DFT results

Within HSE06, PbB2Se3S [C2] (remark: doubtful: it includes the strain energy of another functional's geometry) is found to have a ΔE_mix vs. I422 PbB2Se4 and I422 PbB2S4 of 2.996 meV atom⁻¹.